Computed values

compound  space group  case  functional  result
(100)-oriented tetragonal SmSF surface  No. 129  terminated by a half layer of SmSF over SmSF  r²SCAN  surface energy σ 1.0 J/m2
(111)-oriented cubic Gd₃ZnO surface  No. 221  terminated by Gd₃Zn over O and, on the other side, terminated by O over Gd₃Zn  r²SCAN  averaged surface energy E_surf 0.97 J/m2; half the trace of the mean surface stress tensor (tensile positive) 0.3 N/m